DFT results

Formula & Symmetry & System & Functional & Distance between indium and its closest atom in the bulk, charge 0 [Å] & q_Löwdin(In), bulk, defect charge 0 [e] & Defect-induced volume change upon relaxation in the bulk, charge 0 [Å3] \\
\hline
AlAs & F4̄3m & In_Al substitutional defect at a 30° Shockley partial with Al core, Burgers vector 1/6⟨112⟩, line along ⟨110⟩, glide plane (111), core structure: glide set, with its core atoms paired along the line, one defect per 16.1 Å of line & r²SCAN & 2.60 & 0.29 & 9.7 \\